Calculated properties

the reaction O3* → O2* + O* on Pt(111) | rev-vdW-DF2 (remark: it probably has a faster way to split) | O-O distance in the transition state (breaking bond): 1.45 Å | magnitude of the transition state's imaginary frequency (rigid slab): 87 cm-1 | net Bader charge on the adsorbate in the transition state: -0.66 e | zero-point correction to the forward barrier: -0.01 eV
gas-phase reaction ZnEt2(PMe3) → ZnEt2 + PMe3 | PBE0-D3(BJ) (remark: not checked against measurements) | bond dissociation enthalpy at 298 K: 38.3 kJ/mol | reaction entropy at 298 K and 1 bar: 154 J/(mol K)
NaCl-type YAs, r2SCAN structure | LAK | mean Fermi velocity: 5.65 ×10⁵ m/s
cubic RhAl (space group Pm3̄m), freestanding NW (wire axis ∥ [111], D = 0.57 nm), 10 atoms per repeat, as Al5Rh5, 300 K, current along the wire | PBEsol on rescaled r²SCAN geometries (remark: not checked against measurements; gapped, so only thermal carriers conduct and the value is very unsure) | ballistic conductance: 0.950 G₀ | ballistic conductance per cross-sectional area: 0.289 ×10¹⁵ S/m² | ratio to the bulk's ballistic conductance per area: 0.671 | ratio to the bulk's conductivity (at the same constant relaxation time): 0.217
amorphous In-Ga-Zn oxide (In:Ga:Zn = 1:1:2), O atom (neighbours Zn at 1.89 Å (which has 4 O), Zn at 1.93 Å (4 O), Zn at 2.04 Å (4 O), Zn at 2.40 Å (5 O)), defect-free, quenched sample 2, 1 eV broadening, energy scale calibrated to ZnO's measured peak | r²SCAN with half a core hole (remark: such values missed their lab check; a learned potential made the glass) | onset of the O K-edge absorption (where the cross-section reaches 0.25 Mb): 531.90 eV | centroid of the O K-edge absorption (over 528 to 548 eV): 538.64 eV | peak energy of the O K-edge absorption (1st of 2 peaks): 535.4 eV | peak energy of the O K-edge absorption (2nd of 2 peaks): 541.2 eV
Σ9(221)[11̄0] STGB in an fcc gold bicrystal | PBEsol + spin-orbit coupling + Landauer transport (remark: the same calculation in r2SCAN missed its lab check) | specific resistance: 0.384 fΩ m² | mean electron reflection probability: 25.0 % | Landauer conductance per area: 0.6511 ×10¹⁵ S/m²
amorphous In-Ga-Zn-O (In:Ga:Zn = 3:2:1), Zn atom (bonded to 5 O at 1.93 to 2.21 Å), defect-free, quenched sample 1 | HSE06 on r²SCAN geometries (remark: such values missed their lab check; a learned potential made the glass) | quadrupole coupling C_Q of ⁶⁷Zn: -17.3 MHz
twin boundary on the (213) plane of β-Sn | DFT-r2SCAN (remark: not checked against measurements; r2SCAN puts another bulk phase lower; a lower structure may exist; may depend on the cell's size) | work of separation: 0.64 J/m²
a-InGaZnO₄ model prepared by cooling at 3 K/ps, O atom (neighbours Ga at 1.82 Å (which has 3 O), Ga at 1.89 Å (4 O), Zn at 2.18 Å (4 O); 2.22 Å from the defect) at an O vacancy holding one H (charge 0; as H on metal; the missing O was bonded to 1 In, 1 Ga and 1 Zn; nearest metals Zn at 1.7 Å, In at 2.0 Å, Ga at 2.4 Å, Ga at 3.4 Å and Ga at 3.6 Å) | HSE06 on r²SCAN geometries (remark: a learned potential made the glass; this form is never the stable one in HSE06) | net s spin on the atom (in its PAW sphere): 0.004 electrons | net p spin on the atom (in its PAW sphere): 0.076 electrons
bare W(110), reaction [C4H9N]H* + HfCl4 → [C4H9N]HfCl3* + HCl at a full inhibitor layer of butylamine (bound by BuNH2 → C4H10N* + ½ H2; 6.1 per nm²), 1.48 nm² cell | optB88-vdW//r²SCAN+rVV10 (remark: not checked against measurements; from a constrained structure, not a true saddle) | transition-state energy (relative to the separated reactants): 4.37 eV | activation barrier (from the adsorbed state): 4.83 eV
CH₃C(CH₂)(CH₃)NH₂ on β-Mo₂N(001) with both Mo and N atoms in the terminating layer | optB88-vdW//rev-vdW-DF2 (remark: the same calculation in rev-vdW-DF2 missed its lab check) | formation energy (against CH4(g), NH3(g) and H2(g)): 1.21 eV
monoclinic HfO₂ (space group P2₁/c), carbon in an interstitial position, net spin 1 μB at charge +3 and 0 μB at charge +2, in a metastable form at charge +3 | DD-r²SCAN (remark: one charge is never the lowest (negative U); such values missed their lab check) | vertical emission energy if radiative (electron capture at charge +3): 3.56 eV
cubic diamond (C), fluorine in an interstitial position, neutral, 1 unpaired electron, 1e20 defects/cm³ | HSE06 (partly with r²SCAN force constants) + T-matrix and Boltzmann transport (remark: the same calculation in r2SCAN missed its lab check; leaves out scattering by the defect's spin or reorientation; from a small supercell, whose images affect the defect strongly; rough, as an atom is too loosely held to be harmonic) | mean phonon-defect scattering rate (4 THz): 1.9 ns⁻¹ | mean phonon-defect scattering rate (6 THz): 84 ns⁻¹ | mean phonon-defect scattering rate (8 THz): 12 ns⁻¹ | mean phonon-defect scattering rate (12 THz): 12 ns⁻¹ | mean phonon-defect scattering rate (16 THz): 53 ns⁻¹ | mean phonon-defect scattering rate (24 THz): 81 ns⁻¹
removal of one neutral fluorine atom from gaseous WF₄Cl₂⁻ to leave WF₃Cl₂⁻ | ωB97M-V//ωB97X-D3(BJ) (remark: not checked against measurements) | dissociation energy at 0 K: 4.99 eV
polar orthorhombic (Pca21) Hf0.5Zr0.5O2 with Al on 6.25% of the cation sites, Ge on 3.12% of the cation sites and compensating vacancies on 1.56% of the O sites, stress-free, one quasi-random Zr15Hf14Al2GeO63 cell | DFT (LDA) | mean static permittivity (at fixed strain): 26.3 | static permittivity along the long axis a (at fixed strain): 19.9 | static permittivity along b (at fixed strain): 26.3 | static permittivity along the polar axis c (at fixed strain): 32.9
gaseous PdBr, name: palladium monobromide | binary-encounter-Bethe (BEB) theory on Hartree-Fock orbitals with an ωB97M-V threshold (remark: not checked against measurements; its ionization threshold is unsure; Hartree-Fock's electronic state may differ from DFT's) | total electron-impact ionization cross section at 70 eV: 10.1 Å² | total electron-impact ionization cross section at 100 eV: 9.61 Å² | total electron-impact ionization cross section at 200 eV: 7.57 Å² | total electron-impact ionization cross section at 500 eV: 4.48 Å² | total electron-impact ionization cross section at 1000 eV: 2.73 Å²
amorphous indium-gallium oxide (1:1 In:Ga), 12 non-hydroxyl O atoms (those within 4 Å of the defect) at interstitial H (charge +1; as a hydroxyl; nearest metals In at 2.6 Å, Ga at 2.8 Å, In at 2.8 Å, Ga at 3.0 Å and Ga at 3.0 Å) | DFT-r2SCAN (remark: not checked against measurements; a learned potential made the glass; without the cell's charged background, about 0.2 eV higher per unit of positive charge) | mean initial-state O 1s binding-energy shift (relative to the same atoms without the defect): 0.21 eV
a shorted capacitor of polar (Pca21) Hf0.5Zr0.5O2 (001) between IrAl(110) electrodes, 8 cation planes thick, ordered alloy, CsCl-type IrAl strained to fit the film, abrupt single-domain model, polarization counted from cubic fluorite | HSE06 band edges on the r²SCAN+rVV10 line-up (remark: this method missed its lab check) | electron barrier (interface that the polarization points away from): 2.66 eV | electron barrier (interface that the polarization points toward): 2.65 eV | hole barrier (interface that the polarization points away from): 3.12 eV | hole barrier (interface that the polarization points toward): 3.13 eV
H-doped 180° (100) domain wall (H on the O site) in the polar orthorhombic Pca2_1 phase of HfO₂, with the tetragonal pattern reversed and the polar layers in register, charge +1, defect at (0.25, 0.75, 0.25) of the non-polar parent's cell, 3-fold O site, one defect per 51 Å² of wall, wall moving with oxygen crossing the cation plane | HSE06 on r²SCAN+rVV10 geometries (remark: not checked against measurements; the wall slides freely from some places; uncorrected for its images' field, which can attract the wall) | highest overall climb for the wall to pass the defect (easier direction): 0.567 eV | highest overall climb for the wall to pass the defect (harder direction): 0.572 eV
H loss from CH₃C(CH)CH₂* to give CH₃C(CH)CH* and H* on the Si-terminated (101̄1) facet of hexagonal-phase MoSi₂ | harmonic transition-state theory on RPBE//rev-vdW-DF2 | log10 of the forward rate constant in s⁻¹ (200 °C): 5.2 | log10 of the forward rate constant in s⁻¹ (300 °C): 6.6 | log10 of the forward rate constant in s⁻¹ (400 °C): 7.5 | log10 of the backward rate constant in s⁻¹ (300 °C, per site at unit coverages): 3.9
amorphous In-Ga-Zn-O (In:Ga:Zn = 1:3:2), Ga atom (neighbours O at 1.81, 1.85 and 1.87 Å; H at 1.84 Å; nearest metal Zn at 2.83 Å; 1.79 Å from the defect) at an O vacancy holding one H (charge 0; as H on metal; the missing O was bonded to 2 Ga and 1 Zn; nearest metals Ga at 1.8 Å, Ga at 1.9 Å, Zn at 2.6 Å, Ga at 3.5 Å and Zn at 3.6 Å) | LAK on r²SCAN geometries (remark: not checked against measurements; a learned potential made the glass; the isotropic part lacks core polarization; this form is never the stable one in HSE06) | isotropic ⁶⁹Ga hyperfine coupling: 801 MHz | principal ⁶⁹Ga hyperfine value (smallest in size): 762 MHz | principal ⁶⁹Ga hyperfine value (middle in size): 764 MHz | principal ⁶⁹Ga hyperfine value (largest in size): 875 MHz
gaseous SOF4, name: thionyl tetrafluoride | ωB97M-V//ωB97X-D3(BJ) | O 2p share of the orbital emptied by vertical ionization: 73 % | F 2p share of the orbital emptied by vertical ionization: 24 % | root-mean-square radius of the orbital emptied by vertical ionization: 1.3 Å
methylated amorphous SiO₂ as a model for SiOCH, with 2.8 Si–CH₃ nm⁻² and 1.4 OH nm⁻², reaction O-[C3H9Si]* + CoCp2 → O-Co(C5H5)* + [C3H9Si]C5H5 (CoCp2 = bis(cyclopentadienyl)cobalt) at a full inhibitor layer of (dimethylamino)trimethylsilane (bound by SiMe3(NMe2) + H* → SiC3H9* + C2H7N; 0.7 per nm²), 1.45 nm² cell, gas at 10 Pa | transition-state theory on optB88-vdW//r²SCAN+rVV10 (remark: not checked against measurements; a higher saddle may lie on the way; from a constrained structure, not a true saddle; its electronic state is in doubt; one patch of a glass that a learned potential made; the slab may have a lower form; with estimated vibrations) | log10 of the net rate per site in s⁻¹, ignoring competing reactions (150 °C): -24.3 | log10 of the net rate per site in s⁻¹, ignoring competing reactions (250 °C): -19.7 | log10 of the net rate per site in s⁻¹, ignoring competing reactions (350 °C): -16.5
CCHCHC(O)CHC* fragmentation step giving CHCHC* + CCHCO* on an Ru(101̄5) slab | rev-vdW-DF2 | C-C distance in the transition state (breaking bond): 1.92 Å | magnitude of the transition state's imaginary frequency (rigid slab): 439 cm-1 | net Bader charge on the adsorbate in the transition state: -1.56 e | zero-point correction to the forward barrier: -0.09 eV